DFT results

Task: estimate the r2SCAN result for K2NbCl6 (P21/c) (remark: the magnetic order is undecided).
Answer: maximum on-site magnetic moment 0.63 μB, spontaneous magnetization 0.05 T and energy gain of the FM state over the most stable alternative spin configuration 0.0 meV per magnetic atom